Formula; Symmetry; Theory; Mean Bader charge (Li) [e]; Mean Bader charge (Se) [e]; Mean Bader charge (O) [e]
Li6SeO6; R-3, no. 148; r²SCAN; 0.89; 2.85; -1.37